Computed values

compound	space group	theory	calculated bandgap energy [eV]
tetragonal WAl₂O₆	P4₂/mnm	DD-r2SCANH with spin-orbit coupling	3.89